Computed values

Calculations on orthorhombic MnFeCo2Ni8 (space group Fmm2) with PBEsol yield a mixing energy relative to FeCoNi4 and MnCoNi4 in the Pmm2 structure of -0.493 meV atom⁻¹, a Hill-averaged Poisson ratio of 0.283, a longitudinal sound speed in the polycrystalline material of 6.230 km/s, a shear sound speed (polycrystalline) of 3.426 km/s and a Debye temperature from elastic wave velocities of 517.9 K. With HSE06+BSE, we obtain for spinel magnesium orthosilicate (-1.2% biaxial strain in the (001) plane) a BSE refractive index at 589 nm of 1.760. When unstrained Mg2SiO4 (olivine) is measured, the refractive index is 1.651 (at 589 nm, mean index). With r2SCAN, we obtain for tetragonal CaMg2Ag3 (space group P4/mmm) an a of 3.431 Å, a c lattice constant of 10.36 Å, a ρ of 5.613 g/cc and an average nearest-neighbor distance ⟨d_NN⟩ of 2.917 Å. Calculations on monoclinic ordered Cd0.6Zn0.4Se0.2S0.6Te0.2 (space group Cm) with r2SCAN yield an electron effective mass m* of 0.13 mₑ.